Calculated properties

According to hybrid DFT (HSE06), trigonal BiAlS2 in P3m1 has a calculated band gap with spin-orbit coupling of 0.00 eV. According to r²SCAN+rVV10, monoclinic GaTeF in Pm has an electrons per atom (filled shells, Ga 4s) of 1.0, a band centre from the valence band top (filled shells, Ga 4s) of -5.92 eV, an electrons per atom (filled shells, Ga 4p) of 1.5, a band centre from the valence band top (filled shells, Ga 4p) of -4.22 eV, an electrons per atom (filled shells, Te 5s) of 1.7 and a band centre from the valence band top (filled shells, Te 5s) of -10.35 eV.